Calculations on Ru$_{6}$NbTa in I4/mmm, no. 139 with DFT-PBEsol (remark: doubtful: it relaxed to a cell whose proportions differ from the given one's by over 8%) yield a mean density of states in a window of roughly ±0.4 eV centred on E$_{F}$ of 1.108 states/eV per atom.
With DFT-PBEsol, we obtain for Ga5Al7 in C2/m a mean density of states in a window of roughly ±0.4 eV centred on E$_{F}$ of 0.390 states/eV per atom.
With r2SCAN+D3(BJ), we obtain for the point defect Cl$_{S}$ in Zn$_{2}$CdMgS$_{4}$ in I$\bar{4}$2m, no. 121 (1 in 20) a calculated maximum bandgap in the neighbourhood of the Fermi energy of 2.564 eV and a calculated HOMO-LUMO gap of 0.000 eV.
With vdW-DF-cx, we obtain for the neutral point defect Sb$_{i}$ in HSbS$_{2}$ in P$\bar{1}$, no. 2 (32-atom cell, from the pure elements) (remark: doubtful: it includes the strain energy of another functional's geometry) a defect formation enthalpy ΔH$_{f}$ of 1.49 eV.